DFT results

DFT-PBEsol predicts that RbBiO2 [R-3m] has a harmonic mean of the directional hole effective masses of 1.881 m_0.
DFT-r2SCAN predicts that Mg4S3Te [Pm] (+1.5% uniaxial strain parallel to [010]) has a harmonic mean of the directional hole effective masses of 0.727 m_0, a ΔE vs. the undeformed cell of 0.916 meV/atom and a uniaxial stress σ (positive in tension) of 0.765 GPa.
DFT-PBEsol predicts that calcite-type ScBO3 (strained +1.2% in shear between [0001] and [1-100]) (remark: doubtful) has a harmonic mean of the directional hole effective masses of 1.634 m_0.
DFT-PBE predicts that YGaN2 [P-4m2] has a harmonic mean of the directional hole effective masses of 1.463 m_0.
DFT (LDA) gives NaLiI6O16 [P-4] (biaxial ε∥ = +1.6%, (100) plane) (remark: doubtful: the cells may differ in a second way, such as a distortion that only some of them made, so their differences needn't come from the stated change) a harmonic mean of the directional hole effective masses of 4.667 m_0.
revPBE+D3(BJ) predicts that NaPSSe [R3m] (remark: doubtful) has a harmonic mean of the directional hole effective masses of 0.781 m_0.
DFT-PBEsol predicts that BaCaTi2O6 [P4/mmm] (on the lattice of BaSrTi2O6) (remark: doubtful) has a harmonic mean of the directional hole effective masses of 1.194 m_0.
revPBE+D3(BJ)-ATM gives GeSiN2O [P21] (+1.5% biaxial strain in the (100) plane, other dimensions held) a harmonic mean of the directional hole effective masses of 1.991 m_0, a ΔE vs. the undeformed cell of 4.026 meV/atom and a half-trace of the in-plane stress tensor (compression negative) of 3.386 GPa.
r2SCAN+D3(BJ) gives CsKTeCl6 [F-43m] (biaxial ε∥ = +4.5%, (111) plane) a harmonic mean of the directional hole effective masses of 2.540 m_0.
DFT-r2SCAN predicts that WO3 [Cmcm] (uniaxially strained by +3.6% along [001], zero transverse strain) (remark: doubtful) has a harmonic mean of the directional hole effective masses of 1.683 m_0.
DFT (LDA) predicts that InGa2AlAs4 [Pm] has a harmonic mean of the directional hole effective masses of 0.084 m_0.
MS2 predicts that TlSbO3 [R-3] (in the BiSbO3 lattice) has a harmonic mean of the directional hole effective masses of 0.783 m_0.